Task: estimate the PBEsol result for PuPt [Cmcm, No. 63].
Answer: electronic density of states near the Fermi level (within about 0.2 eV) 3.707 states/eV per atom, Fermi-surface average of v_F 0.974 10⁵ m/s, near-E_F spin polarization 87.36 % and maximum local spin moment 4.809 Bohr magnetons

Q: What does HSE06@PBE give for MgPbSSe [P-6m2, No. 187]?
A: The calculated direct gap E_g,dir is 1.512 eV.

Task: estimate the MACE-MPA-0 (machine-learned potential) result for substitutional Sr on the Cs site (Sr_Cs) in Cs2VCl4Br2 [I4/mmm, No. 139] (1 in every 8 substituted).
Answer: ΔE_sub -2.21 eV

Q: What does r2SCAN give for FrNaLiP [Pmn21, No. 31]?
A: The E_f is -0.46 eV/atom.

Q: What does SCAN+rVV10 give for the (001) surface of RuNbO4 [P-421m, No. 113] (11.5 Å thick layer)?
A: The work function is 4.77 eV.

Task: estimate the r²SCAN+D3(BJ)-ATM+SOC result for a neutral P-on-Rh antisite defect (PRh) in LaRhPF [P4/nmm, No. 129] (32-atom simulation cell, with respect to the elemental phases) (remark: doubtful: it includes the strain energy of another functional's geometry).
Answer: formation energy E_f 2.65 eV

Task: estimate the PBEsol result for TiIrCoSi [F-43m] (remark: not the ground state).
Answer: electronic density of states near the Fermi level (within about 0.4 eV) 0.498 states/eV per atom, near-E_F spin polarization -15.81 % and maximum local spin moment 1.434 Bohr magnetons

Task: estimate the PBEsol result for Y4Ir3Cu [P4/mmm].
Answer: calculated bandgap energy 0.00 eV